Calculated properties

InIBr2 (P-1, No. 2) by r²SCAN+rVV10 -> average partial charge on indium by Bader partitioning 1.42 e, average partial charge on iodine by Bader partitioning -0.37 e, average partial charge on bromine by Bader partitioning -0.53 e
In5Mg5Sr2 (Pmmm, No. 47) by r2SCAN -> average partial charge on strontium by Bader partitioning 1.34 e, average partial charge on magnesium by Bader partitioning 1.18 e, average partial charge on indium by Bader partitioning -1.72 e
RhSr3P2 (Pnma, No. 62) by r²SCAN+rVV10 -> average partial charge on strontium by Bader partitioning 1.33 e, average partial charge on rhodium by Bader partitioning -0.80 e, average partial charge on phosphorus by Bader partitioning -1.59 e
Sm2O2CN2 (P-3m1, No. 164) by r2SCAN -> average partial charge on samarium by Bader partitioning 2.18 e, average partial charge on carbon by Bader partitioning 1.74 e, average partial charge on oxygen by Bader partitioning -1.40 e, average partial charge on nitrogen by Bader partitioning -1.65 e